DFT results

Task: estimate the PET-MAD-S 1.6 (machine-learned potential) result for Ag5AuCu10 (Immm).
Answer: shear modulus (Hill average) 41.92 GPa, Young's modulus (Hill average) 112.6 GPa, highest zone-centre vibration of the computed cell 207.4 cm⁻¹, energy of mixing from Au3Cu5 and Ag3Cu5 in the Cmmm structure 1.253 meV/atom, Poisson's ratio (Hill average) 0.343 and longitudinal speed of sound in a polycrystal 4.114 km/s

Task: estimate the LAK result for the neutral V(Ga) defect (next to 3 N and 1 P) in Ga4Al2N3P3 (R3) (24-atom cell).
Answer: net spin moment of the cell 1 μB and largest spin moment on one atom 0.246 μB

Q: What does HSE06+BSE give for the (001) surface of KGaH2 (Cmcm) (4.5 Å film)?
A: The binding energy of the lowest direct exciton is 1.283 eV and the energy of the lowest bright exciton is 1.022 eV.

Task: estimate the GGA-PBEsol result for the In(Cu) defect in stannite Cu2HgGeS4 (I-42m) (1 in 10).
Answer: computed gap between filled and empty levels 0.000 eV

Q: What does r²SCAN give for the La6CN2(110) surface (P-1) (6.2 Å film)?
A: The density of states within about 0.2 eV of the Fermi level is 0.972 states/eV per atom.

Q: What does r²SCAN give for a neutral S vacancy (next to 1 Ni) in a sheet of NiTa2S6 (27-atom cell)?
A: The work function is 5.36 eV.

Q: What does vdW-DF give for ordered Sn0.25Si0.25Ge0.5 (Imm2)?
A: The computed band gap is 0.00 eV.

Task: estimate the r2SCAN+rVV10 result for a sheet of LiSnBr3 (Cmc21) (2 layers).
Answer: electron effective mass 0.58 m_e

Task: estimate the HSEsol result for a neutral O vacancy (next to 1 Cd and 3 Mg) in MgCdZn2O4 (R3m) (32-atom cell).
Answer: computed widest gap near the Fermi level 1.992 eV and computed gap between filled and empty levels 1.992 eV

Task: estimate the r²SCAN result for SnCd4SeTe4 (Fmmm).
Answer: computed band gap 0.00 eV

Task: estimate the GGA-PBEsol result for the Ru2CoCu(11-20) surface (P-6m2) (7.8 Å film).
Answer: surface energy 2.88 J/m2

Q: What does MS1 give for the Y3Co(100) surface (Pnma) (6.9 Å film) (remark: doubtful: it includes the strain energy of another functional's geometry)?
A: The surface energy is 1.10 J/m2.